First-principles data

Task: estimate the HISS result for a Mo-for-Al substitution in alpha-Al2O3 (R-3c, #167) (spin magnetic moments of 2 and 3 μB in charge states +1 and 0, respectively) (remark: such values missed their lab check).
Answer: ΔE_rel at q = +1, initial geometry q = 0 1.16 eV, Huang–Rhys factor in charge state +1, starting from the geometry of charge state 0 12, effective mode energy in charge state +1, one-dimensional +1/0 configuration coordinate 88 meV, ΔE_rel at q = 0, initial geometry q = +1 1.18 eV, Huang–Rhys factor in charge state 0, starting from the geometry of charge state +1 13 and effective mode energy in charge state 0, one-dimensional +1/0 configuration coordinate 87 meV

Q: What does HISS give for Mn on Ti's site in rutile TiO2 (P42/mnm) (net spin 3 μB at charge 0 and 4 μB at charge -1) (remark: depends on the cell's size; such values missed their lab check)?
A: The ΔE_rel at q = 0, initial geometry q = -1 is 1.23 eV, the Huang–Rhys factor in charge state 0, starting from the geometry of charge state -1 is 20, the effective mode energy in charge state 0, one-dimensional 0/-1 configuration coordinate is 55 meV, the ΔE_rel at q = -1, initial geometry q = 0 is 1.30 eV, the Huang–Rhys factor in charge state -1, starting from the geometry of charge state 0 is 21 and the effective mode energy in charge state -1, one-dimensional 0/-1 configuration coordinate is 56 meV.

Task: estimate the DFT-HSE06 result for an O interstitial adjacent to a Zr-for-Si substitution in low quartz (SiO2) (N↑ − N↓ equivalent to 1 μB at q = -1 and 0 μB at q = -2, higher-lying local minimum at q = -2) (remark: such values missed their lab check).
Answer: ΔE_rel at q = -1, initial geometry q = -2 2.12 eV and ΔE_rel at q = -2, initial geometry q = -1 2.39 eV

Task: estimate the DFT-HSE06 result for N on O's site next to Sn on In's site in InGaZnO4 (P2/m) (with its cations ordered, on the In site with 6 O neighbours at a mean 2.19 Å and the O site with 3 In + 1 Zn neighbours at a mean 2.12 Å, net spin 2 μB at charge +2 and 1 μB at charge +1, in a metastable form at charge +1) (remark: one charge is never the lowest (negative U); the pair isn't bound at some charges; such values missed their lab check).
Answer: ΔE_rel at q = +2, initial geometry q = +1 0.78 eV, Huang–Rhys factor in charge state +2, starting from the geometry of charge state +1 27, effective mode energy in charge state +2, one-dimensional +2/+1 configuration coordinate 23 meV, ΔE_rel at q = +1, initial geometry q = +2 1.03 eV, Huang–Rhys factor in charge state +1, starting from the geometry of charge state +2 30 and effective mode energy in charge state +1, one-dimensional +2/+1 configuration coordinate 29 meV

Q: What does HISS give for an interstitial Ru atom in 4H-SiC (P63mc, #186) (spin magnetic moments of 0 and 1 μB in charge states 0 and -1, respectively) (remark: one charge is never the lowest (negative U); such values missed their lab check)?
A: The ΔE_rel at q = 0, initial geometry q = -1 is 0.66 eV, the Huang–Rhys factor in charge state 0, starting from the geometry of charge state -1 is 21, the effective mode energy in charge state 0, one-dimensional 0/-1 configuration coordinate is 29 meV, the ΔE_rel at q = -1, initial geometry q = 0 is 0.83 eV, the Huang–Rhys factor in charge state -1, starting from the geometry of charge state 0 is 21 and the effective mode energy in charge state -1, one-dimensional 0/-1 configuration coordinate is 36 meV.

Task: estimate the DFT-r2SCAN result for an O vacancy adjacent to an Al-for-Hf substitution in baddeleyite-type HfO2 (3-fold Hf-coordinated O site, mean distance 2.08 Å, total magnetic moment 0 μB for q = +1 and 1 μB for q = 0) (remark: such values missed their lab check).
Answer: ΔE_rel at q = +1, initial geometry q = 0 1.13 eV, Huang–Rhys factor in charge state +1, starting from the geometry of charge state 0 37, effective mode energy in charge state +1, one-dimensional +1/0 configuration coordinate 25 meV, ΔE_rel at q = 0, initial geometry q = +1 1.07 eV, Huang–Rhys factor in charge state 0, starting from the geometry of charge state +1 35 and effective mode energy in charge state 0, one-dimensional +1/0 configuration coordinate 25 meV

Task: estimate the HISS result for a Ga vacancy adjacent to As on the Ga site in zinc blende GaAs (spin magnetic moments of 2 and 1 μB in charge states +1 and 0, respectively) (remark: the same atoms are lower as another defect; the spin is unsure; such values missed their lab check).
Answer: ΔE_rel at q = +1, initial geometry q = 0 0.19 eV, Huang–Rhys factor in charge state +1, starting from the geometry of charge state 0 15, effective mode energy in charge state +1, one-dimensional +1/0 configuration coordinate 12 meV, ΔE_rel at q = 0, initial geometry q = +1 0.30 eV, Huang–Rhys factor in charge state 0, starting from the geometry of charge state +1 21 and effective mode energy in charge state 0, one-dimensional +1/0 configuration coordinate 14 meV

Task: estimate the DFT-HSE06 result for an O vacancy adjacent to a Sc-for-Hf substitution in ordered Hf0.5Zr0.5O2 (Pc, #7) (at an O site coordinated by 2 Hf and 1 Zr (mean distance 2.11 Å), magnetic moment 1 μB in charge state -2 and 0 μB in charge state -3, metastable configuration in charge state -2) (remark: the pair isn't bound at some charges; such values missed their lab check).
Answer: ΔE_rel at q = -2, initial geometry q = -3 0.91 eV, Huang–Rhys factor in charge state -2, starting from the geometry of charge state -3 35, effective mode energy in charge state -2, one-dimensional -2/-3 configuration coordinate 20 meV, ΔE_rel at q = -3, initial geometry q = -2 0.83 eV, Huang–Rhys factor in charge state -3, starting from the geometry of charge state -2 27 and effective mode energy in charge state -3, one-dimensional -2/-3 configuration coordinate 23 meV

Task: estimate the DD-r²SCAN result for interstitial F next to interstitial O in diamond cubic Si (Fd-3m) (net spin 1 μB at charge 0 and 0 μB at charge -1, in a metastable form at charge -1) (remark: one charge is never the lowest (negative U); one charge would lose its carrier to a band; such values missed their lab check).
Answer: ΔE_rel at q = 0, initial geometry q = -1 0.16 eV, Huang–Rhys factor in charge state 0, starting from the geometry of charge state -1 6.8, effective mode energy in charge state 0, one-dimensional 0/-1 configuration coordinate 23 meV, ΔE_rel at q = -1, initial geometry q = 0 0.12 eV, Huang–Rhys factor in charge state -1, starting from the geometry of charge state 0 4.9 and effective mode energy in charge state -1, one-dimensional 0/-1 configuration coordinate 23 meV

Task: estimate the DFT-r2SCAN result for a N vacancy adjacent to a Mn-for-Ga substitution in wurtzite GaN (P63mc, #186) (N↑ − N↓ equivalent to 4 μB at q = +1 and 5 μB at q = 0, higher-lying local minimum at q = +1) (remark: such values missed their lab check).
Answer: ΔE_rel at q = +1, initial geometry q = 0 0.57 eV, Huang–Rhys factor in charge state +1, starting from the geometry of charge state 0 18, effective mode energy in charge state +1, one-dimensional +1/0 configuration coordinate 26 meV, ΔE_rel at q = 0, initial geometry q = +1 0.70 eV, Huang–Rhys factor in charge state 0, starting from the geometry of charge state +1 21 and effective mode energy in charge state 0, one-dimensional +1/0 configuration coordinate 29 meV

Q: What does HISS give for O on N's site in wurtzite AlN (P63mc) (net spin 0 μB at charge +1 and 1 μB at charge 0) (remark: one charge is never the lowest (negative U); from an extrapolated curve; such values missed their lab check)?
A: The ΔE_rel at q = 0, initial geometry q = +1 is 1.46 eV and the Huang–Rhys factor in charge state 0, starting from the geometry of charge state +1 is 24.

Task: estimate the DFT-r2SCAN result for a C vacancy adjacent to N on a lattice site in diamond (C) (spin magnetic moments of 0 and 1 μB in charge states +1 and 0, respectively) (remark: may be a broken-symmetry spin state; such values missed their lab check).
Answer: ΔE_rel at q = +1, initial geometry q = 0 0.11 eV, Huang–Rhys factor in charge state +1, starting from the geometry of charge state 0 1.4, effective mode energy in charge state +1, one-dimensional +1/0 configuration coordinate 84 meV, ΔE_rel at q = 0, initial geometry q = +1 0.12 eV, Huang–Rhys factor in charge state 0, starting from the geometry of charge state +1 1.4 and effective mode energy in charge state 0, one-dimensional +1/0 configuration coordinate 87 meV

Task: estimate the DFT-r2SCAN result for interstitial C in monoclinic ZrO2 (P21/c) (net spin 1 μB at charge -3 and 0 μB at charge -4, in a metastable form at charge -4) (remark: one charge is never the lowest (negative U); the same atoms are lower as another defect; such values missed their lab check).
Answer: ΔE_rel at q = -3, initial geometry q = -4 1.31 eV, Huang–Rhys factor in charge state -3, starting from the geometry of charge state -4 52, effective mode energy in charge state -3, one-dimensional -3/-4 configuration coordinate 22 meV, ΔE_rel at q = -4, initial geometry q = -3 1.06 eV, Huang–Rhys factor in charge state -4, starting from the geometry of charge state -3 43 and effective mode energy in charge state -4, one-dimensional -3/-4 configuration coordinate 20 meV